First-principles data

- SnKF3 (space group Pnma): r2SCAN+rVV10 heat of formation -2.73 eV per atom
- K3NiC3N3 (space group P63/m): r²SCAN heat of formation -0.41 eV per atom
- AtO3H (space group P212121): r2SCAN+D4 heat of formation -0.60 eV per atom
- K4SnO4 (space group P-1): r2SCAN+rVV10 heat of formation -1.72 eV per atom
- H2Si2O3 (space group P6mm): r²SCAN heat of formation -1.90 eV per atom
- YSeI (space group Pmmn): r2SCAN+rVV10 heat of formation -1.95 eV per atom
- AgCs2BAs2 (space group C2/m): r²SCAN heat of formation -0.26 eV per atom
- InMgLu (space group P-62m): r²SCAN heat of formation -0.42 eV per atom
- CrMnO3 (space group P-1): r2SCAN+U heat of formation -2.17 eV per atom
- GaBiO3 (space group Cmcm): HSE06 heat of formation -1.19 eV per atom
- WSiSe4 (space group Pca21): r2SCAN+rVV10 heat of formation -0.53 eV per atom
- PbAgSeF (space group P4/nmm): r2SCAN+rVV10 heat of formation -1.19 eV per atom
- Nb8C7 (space group Fm-3m): r²SCAN heat of formation -0.64 eV per atom
- SnLi15Sb2 (space group P-3m1): r²SCAN heat of formation -0.42 eV per atom
- SnAl3Dy2La10 (space group Pm): r²SCAN heat of formation -0.32 eV per atom
- GaReV6 (space group Pm-3): r²SCAN heat of formation -0.25 eV per atom
- Ga3O6B (space group P63/m): r²SCAN heat of formation -2.18 eV per atom
- LiI (space group P63mc): r2SCAN+rVV10 heat of formation -1.36 eV per atom [measured: LiI (NaCl type, Fm-3m): formation enthalpy -271.1 kJ/mol (298 K)]
- Al3Ir4Mg (space group P4/mmm), no spin: r²SCAN heat of formation -0.93 eV per atom
- MoGeSi (space group P4/nmm): r2SCAN+rVV10 heat of formation -0.31 eV per atom
- HgMgPO4 (space group P-1): r2SCAN+rVV10 heat of formation -2.27 eV per atom
- Pd2BaSb2 (space group P4/nmm): r²SCAN heat of formation -0.87 eV per atom
- Y3P (space group Pnma): r²SCAN heat of formation -0.87 eV per atom
- Na9H4F5 (space group Immm): HSE06+D3 heat of formation -1.76 eV per atom